First-principles data

AlAg in P4/mmm by optB88-vdW => bulk resistivity × MFP, c direction 7.954 10⁻¹⁶ Ω m²